Calculated properties

At the mBJ level, tetragonal BeHgGeTe4 [I-4, No. 82] shows a hole mass (harmonic mean over directions) of 0.237 m_e.